First-principles data

rVV10 gives a Br_Te center (6-fold site) in rhombohedral GeAs2Te4 (R-3m) (on 1 of 16 sublattice sites) a substitution energy of -0.7 eV.
SevenNet-l3i5 (machine-learned potential) gives a (100) slab of tetragonal Zr2PdAl2 (P4/mbm) (slab thickness = 9.7 Å) a surface energy of 1.4 J/m2.
GGA-PBEsol predicts that a (101) slab of tetragonal Nb5Cr4Fe (P4/mmm) (slab thickness = 9.0 Å) (remark: doubtful) has a net magnetic moment of 0.4 μB/atom.
r2SCAN+rVV10 gives cubic Co4CuSe8 (F-43m) a theoretical band gap of 0.0 eV.
HSE12s gives a (010) slab of monoclinic PbSnSSe (P2_1/m) (slab thickness = 4.2 Å) an electron affinity of 3.3 eV.
PBEsol+D3 gives a (010) slab of monoclinic Cs2SrSn2Se4 (C2/m) (slab thickness = 4.2 Å) (remark: doubtful: the cells may differ in a second way, such as a distortion that only some of them made, so their differences needn't come from the stated change) an electron affinity of 3.0 eV.
r²SCAN predicts that Ta3WMn2 (P4/mmm) has a density of states within about 0.2 eV of the Fermi level of 0.545 states/eV per atom.
HSE06 gives a Zr_Hf center in cubic MgHfPd2 (Fm-3m) (on 1 of 8 sublattice sites) a substitution energy of 0.0 eV.
GGA-PBEsol predicts that a Zr_Sc center (site 2 of 3) in trigonal Sc3HfC2Sb2 (P3m1) (on 1 of 12 sublattice sites) has a substitution energy of -0.2 eV.
HSE06 gives a (11-20) slab of trigonal Hg2Zn2S3Te (P3m1) (slab thickness = 4.0 Å) an ionization energy of 6.3 eV.
MACE-MPA-0 (machine-learned potential) gives monoclinic MoNiB2 (P2_1/m) a formation energy of -0.4 eV/atom.
GGA-PBEsol gives LiBaSr3Bi3O12 (R-3m) a mean electron effective mass of 0.28 m_e.
r2SCAN+rVV10 gives a v_Ni^{0} center (next to 4 Al and 8 Pt) in monoclinic Pt4Ni3Al2 (C2/m) (supercell size: 36 atoms, reference: pure elements) (remark: doubtful: it includes the strain energy of another functional's geometry) a formation energy of 0.2 eV.
r2SCAN+SOC gives a (100) slab of orthorhombic ZrCuGa (Pnma) (slab thickness = 9.7 Å) (remark: doubtful: it includes the strain energy of another functional's geometry) a surface energy of 2.1 J/m2.
HSE06 gives a (001) slab of tetragonal K5AuI4 (I4/mmm) (slab thickness = 17.3 Å) an ionization energy of 5.4 eV.
HSE06+D3(BJ) predicts that a Se_Sn^{0} center (next to 6 Se) in trigonal Hf2Sn2S3Se5 (P3m1) (supercell size: 36 atoms, reference: pure elements) (remark: doubtful: it includes the strain energy of another functional's geometry) has a formation energy of 2.1 eV.